DFT results

Q: What does HSE12s give for the (11-20) face of Sc2SbTe (P63/mmc) (d_slab = 6.1 Å) (remark: doubtful: it includes the strain energy of another functional's geometry)?
A: The surface energy γ is 1.0 J m⁻².

Task: estimate the HISS result for the (101) face of Y3Ni2Zn (P4/mmm) (d_slab = 6.5 Å).
Answer: work function Φ 3.5 eV

Task: estimate the HLE16 result for the (11-20) face of K3Cl2I (P-3m1) (d_slab = 6.9 Å).
Answer: ionisation energy 6.1 eV

Q: What does optB88-vdW give for a neutral I vacancy (site 3 of 3) in Na4LiI5 (Immm) (50-atom cell)?
A: The net magnetic moment of the simulation cell (spin only) is 1 μ_B and the highest spin moment of any atom is 0.140 μ_B.

Q: What does MEAM (force field) give for the (0001) face of MnFe3 (P63/mmc) (d_slab = 9.7 Å)?
A: The surface energy γ is 1.9 J m⁻².

Q: What does PBEsol+SOC give for Co2Pt (C2/m)?
A: The theoretical band gap is 0.0 eV.

Q: What does PBEsol give for the point defect Ti_Sc (site 2 of 5) in YSc5InN7 (R3m) (1-in-15 replacement) (remark: doubtful)?
A: The energy of substitution is 0.3 eV.

Q: What does PBEsol give for La3Ag3In (P-1)?
A: The mean density of states in a window of roughly ±0.4 eV centred on EF is 1.092 states/eV per atom.

Task: estimate the r2SCAN result for a neutral B interstitial in NbCo5 (F-43m) (24-atom cell, Nb-rich) (remark: doubtful: it includes the strain energy of another functional's geometry).
Answer: formation energy 1.0 eV

Task: estimate the HSE06 result for Cr12GaSn2 (I4/m).
Answer: ΔHf 0.9 eV atom⁻¹

Task: estimate the LDA result for Ba2Sr2SeTe3 (Cmmm).
Answer: harmonic mean of the directional hole effective masses 0.411 m₀

Task: estimate the r²SCAN+SOC result for Ru2PtAl3 (P4/mmm).
Answer: mean density of states in a window of roughly ±0.2 eV centred on EF 0.420 states/eV per atom